First-principles data

Within DFT-PBE, iron-site cadmium in CrFeO₃ (space group R3̄) (sublattice concentration 1/8) is found to have a substitution energy E_sub of 0.89 eV.

MnP-type IrSi(0 0 1) (space group Pnma) (thickness t = 9.4 Å) was studied in DFT-r2SCAN, where its DOS near EF (about ±0.2 eV) equals 0.490 states/eV per atom.

ordered Al₀.₅Ga₀.₅P₀.₅As₀.₅ (space group Pm) was studied in DFT (LDA), where its mixing enthalpy with respect to Pmn21 Al₂PAs and Pmn21 Ga₂PAs equals 3.422 meV per atom.

Carbon-site nitrogen in Si₉C (space group R3m) (sublattice concentration 1/4) was studied in DFT-PBE (remark: doubtful), where its DOS near EF (about ±0.4 eV) equals 0.107 states/eV per atom.

ordered GaP₀.₅As₀.₅(112̄0) (space group P3m1) (thickness t = 9.8 Å) was studied in DFT-PBEsol, where its surface formation energy equals 0.67 J/m^2.

Within Stillinger-Weber (force field), a 2D form of ordered MoTe₀.₂₅Se₀.₂₅S₁.₅ is found to have a mixing energy relative to isostructural Mo₂SeS₃ and Mo₂TeS₃ sheets of 1.694 meV per atom.

ordered CdSi₀.₅Ge₀.₅O₃ (space group R3̄) was studied in HSE06@PBE, where its calculated band gap equals 3.58 eV.

Cr₃Si(1 1 0) (space group Fm3̄m) (thickness t = 8.0 Å) was studied in DFT-PBE (remark: doubtful), where its net spin moment equals 0.51 Bohr magnetons per atom.

LiGeSiN3 (space group Cm) was studied in DFT (LDA), where its directionally averaged hole effective mass (harmonic mean) equals 1.915 m_e.

Within DFT-PBEsol, NiTeSe(112̄0) (space group P3m1) (thickness t = 5.6 Å) is found to have an average nearest-neighbour interatomic distance of 2.358 angstrom, a vertical distance between the film's topmost and bottommost nuclei of 3.752 angstrom and a minimum atomic pair distance r_min of 2.288 angstrom.

Within DFT (LDA), TiTaNbC₃ (space group Cm) (at a (101̄0) biaxial strain of +0.75%) is found to have a unit-cell edge length a of 5.337 angstrom, a lattice constant b of 3.119 angstrom and a lattice constant c of 7.608 angstrom.

Aluminum-site magnesium in ordered In₀.₅Al₀.₅P (space group P4̄m2) (sublattice concentration 1/8) was studied in DFT-PBE, where its unit-cell edge length a equals 4.062 angstrom, its lattice constant c equals 5.746 angstrom, its mean distance between the dopant and its 4 nearest neighbours equals 2.532 angstrom and its change in cell volume per atom equals 1.102 %.

Within RPBE, aluminum-site germanium in Co₂FeAl (space group P4/mmm) (dopant: Ge, 25%) is found to have a DOS near EF (about ±0.4 eV) of 0.430 states/eV per atom, a DOS spin polarization near EF of -9.52 %, a cell spin magnetic moment of 20.89 μ_B and a maximum local spin moment of 2.906 μ_B.

Zn5SSe2Te2 (space group R3m) was studied in Stillinger-Weber (force field), where its cell volume per atom equals 24.6 Å3/atom.

PbCd₄Se₅ (space group Imm2) was studied in DFT-r2SCAN (remark: doubtful: it includes the strain energy of another functional's geometry), where its E_f equals -0.66 eV/atom.

Within DFT (LDA), TiMoSi₂(0 1 0) (space group P6̄m2) (thickness t = 7.3 Å) is found to have a DOS near EF (about ±0.2 eV) of 0.801 states/eV per atom.

Within DFT-PBE, silicon-site indium (site 2 of 5) in ordered Si₂.₅Ge₁.₅C (space group Cm) (sublattice concentration 1/15) is found to have a DOS near EF (about ±0.4 eV) of 0.133 states/eV per atom.

A 2D form of Ta₂NbVTeSe₇ was studied in RPBE, where its DOS near EF (about ±0.4 eV) equals 0.496 states/eV per atom, its DOS spin polarization near EF equals 10.88 % and its maximum local spin moment equals 1.453 μ_B.

Within DFT (LDA), a 2D form of BAs (space group P3m1) (3 layers thick) (remark: doubtful) is found to have a directionally averaged hole effective mass (harmonic mean) of 0.146 m_e.

In₂NP(1 1 0) (space group Pmc2₁) (thickness t = 10.0 Å) was studied in DFT-PBEsol, where its calculated lowest direct bandgap equals 0.726 eV.

Within DFT-r2SCAN, niobium-site zirconium (site 4 of 4) in Ta₂Nb₄AsP₅ (space group Imm2) (dopant: Zr, 25%) is found to have a calculated energy gap between occupied and unoccupied states of 0.000 eV.

Scandium-site zinc (site 5 of 5) in InSc₅N₅Sb (space group P3m1) (sublattice concentration 1/15) was studied in r2SCAN+SOC (remark: doubtful: it includes the strain energy of another functional's geometry), where its substitution energy E_sub equals 4.23 eV.

ordered Al₀.₇₅In₀.₂₅Sb (space group P4̄3m) was studied in MACE-MPA-0 (machine-learned potential), where its cell volume per atom equals 31.3 Å3/atom.

Si₂CGe(112̄0) (space group R3m) (thickness t = 8.8 Å) was studied in PW91, where its DOS near EF (about ±0.2 eV) equals 0.265 states/eV per atom.